According to DFT (r2SCAN), Ru₃P₂ (P-3) has an atomic volume of 13.8 Å³ per atom.

According to DFT (r2SCAN), TiAcO₃ (Pm-3m) has an atomic volume of 12.8 Å³ per atom.